DFT results

- amorphous Si3N4, surface groups: 4.3 NH2/nm² + 4.3 NH/nm², methoxo(methyl)bis(methylcyclopentadienyl)hafnium adsorbed on a full inhibitor layer of butanal (bound by butanal → C4H8O*; 0.9 per nm²), supercell area of 1.16 nm²: r2SCAN+rVV10 (remark: one patch of a glass that a learned potential made; the slab has a lower form) shortest H–H distance between the molecule and the surface 2.03 Å, Δz of the precursor's Hf from the undisturbed layer's top heavy atom, positive above it -1.3 Å, net Bader charge of the adsorbed molecule -0.01 e
- methylated amorphous SiO2 (a model of SiOCH), with 2.8 Si-CH3 and 1.4 OH per nm², carrying the product of O-H* + Ru(cymene)(chd) → O-Ru(cymene)(chd·H)*, H2 adsorbed, supercell area of 1.45 nm²: r2SCAN+rVV10 (remark: one patch of a glass that a learned potential made; the slab may have a lower form) shortest H–H distance between the molecule and the surface 2.38 Å, net Bader charge of the adsorbed molecule 0.00 e
- NH2/NH3-terminated AlN(0001), with NH2 on 3/4 and NH3 on 1/4 of the topmost Al atoms, tetrakis(dimethylamido)hafnium adsorbed, supercell area of 1.00 nm²: r2SCAN+rVV10 (remark: the polar slab has an unscreened field) shortest H–H distance between the molecule and the surface 2.07 Å, net Bader charge of the adsorbed molecule 0.00 e
- amorphous Al2O3 with 7.2 OH per nm², bis(ethylbenzene)molybdenum adsorbed on a full inhibitor layer of (dimethylamino)trimethylsilane (bound by SiMe3(NMe2) + H* → SiC3H9* + C2H7N; 2.7 per nm²), 1.11 nm² cell: r2SCAN+rVV10 (remark: crowded by its periodic images; one patch of a glass that a learned potential made; the slab has a lower form) shortest H–H distance between the molecule and the surface 2.07 Å, Δz of the precursor's Mo from the undisturbed layer's top heavy atom, positive above it 2.8 Å, net Bader charge of the adsorbed molecule 0.00 e
- a-HfO2 (6.7 OH/nm²), H2 adsorbed on a full inhibitor layer of butylphosphonic acid (bound by BuPO3H2 + OH* → PC4H10O3* + H2O; 3.3 per nm²), supercell area of 1.19 nm²: r2SCAN+rVV10 (remark: one patch of a glass that a learned potential made) shortest H–H distance between the molecule and the surface 2.92 Å, net Bader charge of the adsorbed molecule 0.00 e
- Mo(110) (clean surface), H2 adsorbed on a full inhibitor layer of methanethiol (bound by MeSH → CH3S* + ½ H2; 7.8 per nm²), supercell area of 1.54 nm²: r2SCAN+rVV10 shortest H–H distance between the molecule and the surface 2.61 Å, net Bader charge of the adsorbed molecule 0.00 e